Computed values

DD-PBE0 on HSE06 geometries run on 4H-silicon carbide, point defect Cr_Si, 4H polytype, charge -1, spin 3/2, on the quasi-cubic site of Si, about Cs symmetry, nucleus: C with 3 Si at 1.85 to 1.86 Å and 1 Cr at 2.02 Å, 2.02 Å from the atom with the most spin finished: isotropic ¹³C hyperfine coupling constant = -15.7 MHz, ¹³C anisotropic hyperfine parameter b (A∥ = a + 2b) = 0.59 MHz, Voronoi spin population of the atom = -0.024 electrons
hybrid DFT (HSE06) run on C (carbon) (space group Fd-3m, no. 227), point defect F_C, charge +2, spin 1/2, about C3v symmetry, nucleus: C with 3 C at 1.47 to 1.48 Å, with the most spin, mean of 3 alike finished: isotropic ¹³C hyperfine coupling constant = 45.7 MHz, ¹³C anisotropic hyperfine parameter b (A∥ = a + 2b) = 29.1 MHz, Voronoi spin population of the atom = 0.245 electrons, s contribution to the site's PAW-sphere spin magnetisation = 0.012 electrons, p-orbital spin population in the atom's PAW sphere = 0.158 electrons
DD-PBE0 on HSE06 geometries run on alpha-quartz silica, (C_O–Ge_Si) defect complex, charge -1, spin 1/2, about C1 symmetry, nucleus: C with 1 Si at 1.76 Å and 1 Ge at 1.82 Å, part of the defect and with the most spin finished: isotropic ¹³C hyperfine coupling constant = 62.8 MHz, ¹³C anisotropic hyperfine parameter b (A∥ = a + 2b) = 65.8 MHz, Voronoi spin population of the atom = 0.829 electrons
r²SCAN on HSE06 geometries run on Si₂N₂O (disilicon dinitride oxide) (space group Cmc2₁, no. 36), (C_N–V_N) defect complex, charge -1, spin 1/2, about C1 symmetry, nucleus: C with 3 Si at 1.76 Å, part of the defect, 3.06 Å from the atom with the most spin (remark: in a test radical the isotropic part was over 25% off the all-electron value) finished: isotropic ¹³C hyperfine coupling constant = -4.71 MHz, ¹³C anisotropic hyperfine parameter b (A∥ = a + 2b) = -0.63 MHz